First-principles data

With r2SCAN + SOC, we obtain for orthorhombic ruthenium(III) bromide [Pmmn] (remark: The undoped crystal's own electrons and holes change the coefficient by 10 μV/K or more up to 10²⁰ per cm³ at 300 K, up to 10²¹ at 600 K and up to 10²¹ at 900 K, and the second set's often at heavier doping and lower temperature too. Those values, of which some even have their sign reversed, hang on the gap, and on giving electrons and holes the same relaxation time. r2SCAN usually makes a gap too narrow. HSE06 gives these bands a gap of 1.11 eV; The holes are so heavy that they may hop rather than move in bands, which the calculation assumes) a Sc (undoped, 600 K) of -47 μV/K and a Sc (undoped, 900 K) of 8 μV/K.
With r2SCAN, we obtain for Sc6ZnSb2 [P-62m] a Curie temperature (Tc) of 602 K.
Calculations on monoclinic bismuth manganite [C2/c] with PBE0 yield an E_form of -1.49 eV per atom.
Calculations on tetragonal Y2CoIn [P4/mmm] with r2SCAN + SOC yield an orbital magnetic moment of yttrium with spins along c of -0.010 μ_B, an orbital magnetic moment of indium with spins along c of -0.003 μ_B and an orbital moment μL of Y for spins parallel to the a axis of -0.006 μ_B.
Calculations on tetragonal CsMnSb [P4/nmm] with r2SCAN + SOC yield an orbital magnetic moment of manganese with spins along c of 0.032 μ_B and an orbital moment μL of Mn for spins parallel to the a axis of 0.021 μ_B.
Calculations on hexagonal MgPd3Au3 [P63/m] with r2SCAN yield an asymmetry parameter η of the Pd EFG tensor of 0.36.
Calculations on orthorhombic NiRuPt2 [Pmmm] with r2SCAN yield a Vzz at the Pt nucleus of 4.84 ×10²¹ V/m² and an asymmetry parameter η of the Pt EFG tensor of 0.02.
With r2SCAN, we obtain for the 197Au Mössbauer resonance in tetragonal Ca5Au2N4 [P4/ncc] a quadrupole splitting ΔEQ of Au of -7.29 mm/s, a Vzz at the Au nucleus of -68.7 ×10²¹ V/m² and an asymmetry parameter η of the Au EFG tensor of 0.05.
Calculations on orthorhombic MnFe5Co6 [Immm] with r2SCAN + SOC yield a magnetocrystalline anisotropy coefficient of 0.043 MJ/m³, a magnetocrystalline anisotropy energy of 0.0031 meV per magnetic atom, an anisotropy field of 0.045 T, a magnetic hardness parameter of 0.10 and a theoretical (BH)_max of 85 kJ/m³.
With r2SCAN, we obtain for hexagonal La3AuAl3Ge2 [P-62m] a Vzz at the Au nucleus of -4.99 ×10²¹ V/m² and an asymmetry parameter η of the Au EFG tensor of 0.00.
With r2SCAN with HSE06 band edges, we obtain for O-site Cl (Cl_O) in triclinic ordered In0.25Ga1.75O3 [P-1] (Wyckoff position 2i (0.06, 0.27, 0.04), at the chemical potential limit that most favours the defect) (remark: further charges may be stable) an energy of defect formation with the Fermi level at the gap centre of 0.27 eV.
Calculations on orthorhombic Ba2NbWN5 [Cmc21] with r2SCAN yield an rms atomic displacement of barium per Cartesian direction at 0 K of 0.037 Å, an rms atomic displacement of niobium per Cartesian direction at 0 K of 0.035 Å, an rms atomic displacement of tungsten per Cartesian direction at 0 K of 0.028 Å and an rms atomic displacement of nitrogen per Cartesian direction at 0 K of 0.058 Å.
With r2SCAN, we obtain for the 193Ir Mössbauer resonance in orthorhombic La2ScNiIr2Sn3 [Amm2] a quadrupole splitting ΔEQ of Ir of 5.69 mm/s, a Vzz at the Ir nucleus of 32.5 ×10²¹ V/m² and an asymmetry parameter η of the Ir EFG tensor of 0.93.
With r2SCAN+rVV10, we obtain for monoclinic Th4OsRhTe2 [P2/m] a Vzz at the Os nucleus of -14.9 ×10²¹ V/m², an asymmetry parameter η of the Os EFG tensor of 0.10, an unsigned quadrupole coupling constant (QCC) of Os of 309 MHz and a highest Os NQR frequency of 155 MHz.
Calculations on double perovskite Ba2DyReO6 with r2SCAN (remark: With all its spins parallel, the crystal lies 9.5 meV per spin above this order in r2SCAN, which is far more than in the model. So its spins don't follow the model, and none of these values can be relied on) yield a paramagnetic Curie temperature θp with 4f moments omitted of 58 K.
Calculations on NaSr3OsO6 [R-3c] with r2SCAN yield a Vzz at the Os nucleus of -0.56 ×10²¹ V/m², an asymmetry parameter η of the Os EFG tensor of 0.00, an unsigned quadrupole coupling constant (QCC) of Os of 11.6 MHz and a highest Os NQR frequency of 5.78 MHz.
Calculations on BaAu2(SO4)4 [C2/m] (at 600 K) with r2SCAN yield a phonon thermal conductivity (κph) of 1.1 W/(m·K), a κ_lat without phonon-isotope scattering of 1.1 W/(m·K), a lattice thermal conductivity at a crystallite size of 100 nm of 1.0 W/(m·K), a phonon thermal diffusivity of 0.51 mm²/s and an anharmonic phonon linewidth as a percentage of phonon frequency (weighted by heat capacity) of 3.7.
Calculations on Co (0001) on top of LiAlO2 (100) with r2SCAN+rVV10 yield an equilibrium interface separation deq of 1.99 Å.
Calculations on the 193Ir Mössbauer resonance in tetragonal V2Co2Ir2ZnAl [P-4m2] with r2SCAN yield a quadrupole splitting ΔEQ of Ir of 0.35 mm/s, a Vzz at the Ir nucleus of 2.24 ×10²¹ V/m² and an asymmetry parameter η of the Ir EFG tensor of 0.14.
Calculations on the 197Au Mössbauer resonance in orthorhombic HoAu [Cmcm] with r2SCAN yield a quadrupole splitting ΔEQ of Au of 2.28 mm/s, a Vzz at the Au nucleus of 21.5 ×10²¹ V/m² and an asymmetry parameter η of the Au EFG tensor of 0.06.
Calculations on monoclinic C8H5F [P21] with r2SCAN+rVV10 yield an average net Bader charge per H atom of 0.08 e.
Calculations on tetragonal Ba3Ir2O7 [I4/mmm] with r2SCAN yield a Vzz at the Ir nucleus of -7.78 ×10²¹ V/m², an asymmetry parameter η of the Ir EFG tensor of 0.00, an unsigned quadrupole coupling constant (QCC) of Ir of 153 MHz and a highest Ir NQR frequency of 76.7 MHz.
Calculations on tetragonal NiIrSb [P4/nmm] with r2SCAN yield an unsigned quadrupole coupling constant (QCC) of Ir of 140 MHz and a highest Ir NQR frequency of 70.0 MHz.
With r2SCAN + SOC, we obtain for holes in Pb2Bi2Se5 [P-3m1] (remark: The undoped crystal's own electrons and holes change the coefficient by 10 μV/K or more up to 10¹⁸ per cm³ at 300 K, up to 10¹⁹ at 600 K and up to 10²⁰ at 900 K, and the second set's often at heavier doping and lower temperature too. Those values hang on the gap, and on giving electrons and holes the same relaxation time. r2SCAN usually makes a gap too narrow. HSE06 gives these bands a gap of 0.30 eV) a thermoelectric power at 600 K and a carrier density of 1e+18 cm⁻³ of 86 μV/K.